PBEsol predicts that tetragonal ZnPbTe2 [No. 115] (remark: doubtful: the cell and its end members may not have kept one structure) has a mixing enthalpy with respect to F-43m ZnTe and F-43m PbTe of 65.58 meV per atom.